crystal & case & method & remark & length of the shortest adsorbate-to-surface F-Mo bond [angstrom] \\
\hline
F$_{2}$ adsorption complex on clean Mo(110) & coverage 0.89 per nm², reacted: split into 2 × F (on Mo), 1 F-F bond opened & RPBE & - & 2.16 \\
HfF$_{4}$ on clean β-Mo$_{2}$N(001) & molecularly adsorbed at 0.69 per nm² & rev-vdW-DF2 & the surface is metastable, as it has a lower form & 2.19 \\